Simulation summary

Crystal	Space group	Theory	ΔHf [eV atom⁻¹]
Sn3Pd2RhYLa2	Amm2, orthorhombic	DFT (r2SCAN)	-0.98
YbPd(CO3)2	P-1	DFT (r2SCAN)	-1.73
Fe8O9	P-1	r2SCAN+U	-1.48
Tm2Te5	Cmcm, orthorhombic	r2SCAN+rVV10	-1.14